Simulation summary

Compound & System & experimental value & Theory & Conduction band minimum below the vacuum level [eV] \\
\hline
6H-zinc sulphide & (10-10) slab, film 10.9 angstroms in thickness & ZnS (cubic, F-43m): electron affinity = 3.9 eV (298 K) & LDA & 4.26 \\